Calculated properties

Task: estimate the r²SCAN molecular dynamics result for the recoil ejection of H from the surface of Si(100)-(2×1) with H-saturated dimers (1 H on each dimer Si) (kick 25° from the outward normal at a random open azimuth to the H atom, which has 1 H-Si bond to the surface and is outermost, 1.18 nm² cell at 0 K) (remark: this method missed its lab check on differences between elements' cohesive energies).
Answer: Eth for recoil ejection 3.77 eV and ratio of threshold recoil energy to frozen-atom removal energy 1.07